DFT results

tetragonal AuCsBr₃ perovskite
functional: HSE06 hybrid DFT
calculated direct band gap: 0.78 eV
calculated band gap including spin-orbit coupling: 0.73 eV
calculated minimum direct band gap with spin-orbit coupling: 0.77 eV
measured: band gap 1.6 eV

triclinic C$_{18}$H$_{14}$F$_2$N$_2$Si (P$\bar{1}$)
functional: HSE06 hybrid DFT
calculated direct band gap: 3.01 eV
calculated band gap including spin-orbit coupling: 2.94 eV

triclinic C$_7$H$_{11}$NO$_8$Sr (P$\bar{1}$)
functional: r2SCAN+rVV10
calculated direct band gap: 3.92 eV

CsNp2O7 (P2/m)
functional: HSE06 hybrid DFT
calculated direct band gap: 2.18 eV

K3SmHo2Te6 (C2/m)
functional: HSE06 hybrid DFT
remark: 4f levels left out
calculated direct band gap: 2.58 eV
calculated band gap including spin-orbit coupling: 1.60 eV
calculated minimum direct band gap with spin-orbit coupling: 2.45 eV

orthorhombic BiCuNiO$_4$ (Imma)
functional: HSE06 hybrid DFT
calculated direct band gap: 0.38 eV

rhombohedral Cs$_2$AlTe$_3$O$_{12}$ (R$\bar{3}$m)
functional: HSE06 hybrid DFT
calculated direct band gap: 0.52 eV

orthorhombic difluorophenol (P2$_1$2$_1$2$_1$)
functional: HSE06 hybrid DFT
calculated direct band gap: 5.43 eV
calculated band gap including spin-orbit coupling: 5.34 eV

hexagonal Ba$_3$ZnTiWO$_9$ (P6$_3$mc)
functional: HSE06 hybrid DFT
calculated direct band gap: 4.41 eV
calculated band gap including spin-orbit coupling: 4.35 eV
calculated minimum direct band gap with spin-orbit coupling: 4.35 eV

tetragonal C$_{20}$H$_{20}$CuF$_6$N$_4$P (I$\bar{4}$)
functional: HSE06 hybrid DFT
calculated direct band gap: 3.29 eV
calculated band gap including spin-orbit coupling: 3.26 eV

monoclinic Li$_2$Tl$_2$ThS$_4$ (C2/m)
functional: HSE06 hybrid DFT
calculated direct band gap: 2.84 eV
calculated band gap including spin-orbit coupling: 2.47 eV
calculated minimum direct band gap with spin-orbit coupling: 2.75 eV

orthorhombic C$_{12}$H$_8$Cl$_2$N$_4$Ni (Fdd2)
functional: r2SCAN+rVV10
calculated direct band gap: 2.44 eV

monoclinic KCuGaF$_6$ (P2$_1$/c)
functional: HSE06 hybrid DFT
calculated direct band gap: 4.97 eV

Na3AlS3 (P21/c)
functional: HSE06 hybrid DFT
calculated direct band gap: 4.36 eV
calculated band gap including spin-orbit coupling: 4.23 eV

triclinic C$_{28}$H$_{12}$F$_4$N$_4$O$_2$S$_2$ (P$\bar{1}$)
functional: r2SCAN+rVV10
calculated direct band gap: 0.41 eV

rhombohedral Nb$_3$AsP$_6$O$_{24}$ (R3)
functional: HSE06 hybrid DFT
calculated direct band gap: 3.17 eV
calculated band gap including spin-orbit coupling: 3.16 eV

monoclinic PbAc$_2$MgO$_6$ (P2$_1$/c)
functional: r2SCAN meta-GGA
calculated direct band gap: 2.98 eV
calculated band gap including spin-orbit coupling: 2.61 eV

rhombohedral Sr$_2$BN$_2$Br (R$\bar{3}$m)
functional: HSE06 hybrid DFT
calculated direct band gap: 4.02 eV
calculated band gap including spin-orbit coupling: 3.54 eV

rhombohedral Tl$_6$UO$_{12}$ (R$\bar{3}$)
functional: HSE06 hybrid DFT
calculated direct band gap: 1.58 eV
calculated band gap including spin-orbit coupling: 1.30 eV
calculated minimum direct band gap with spin-orbit coupling: 1.53 eV

KMgZnBr5 (C2/c)
functional: r2SCAN+rVV10
calculated direct band gap: 4.15 eV

cubic ZrRuRhAl (F$\bar{4}$3m)
functional: HSE06 hybrid DFT
calculated direct band gap: 0.23 eV
calculated band gap including spin-orbit coupling: 0.18 eV
calculated minimum direct band gap with spin-orbit coupling: 0.18 eV

rhombohedral TaV$_2$MoO$_6$ (R3)
functional: HSE06 hybrid DFT
calculated direct band gap: 2.22 eV

monoclinic BaCuHgF$_6$ (C2)
functional: HSE06 hybrid DFT
calculated direct band gap: 4.80 eV
calculated band gap including spin-orbit coupling: 4.76 eV

orthorhombic LaZnInTe₃ (Cmcm, No. 63)
functional: HSE06 hybrid DFT
calculated direct band gap: 1.53 eV
calculated band gap including spin-orbit coupling: 1.37 eV
calculated minimum direct band gap with spin-orbit coupling: 1.46 eV